amorphous SiO$_{2}$ with 4.1×10¹⁴ OH/cm², reaction O-H* + Ru(EtCp)2 → O-Ru(EtCp)* + EtCpH (Ru(EtCp)2 = bis(ethylcyclopentadienyl)ruthenium) at a full inhibitor layer of butylphosphonic acid (bound by BuPO3H2 + OH* → PC4H10O3* + H2O; 3.4 per nm²), 1.45 nm² supercell
functional: ωB97M-V//r2SCAN+rVV10
remark: not checked against measurements; from a constrained structure, not a true saddle; one patch of a glass that a learned potential made; the slab has a lower form
transition-state energy (relative to the separated reactants): 6.88 eV
activation barrier (from the adsorbed state): 7.85 eV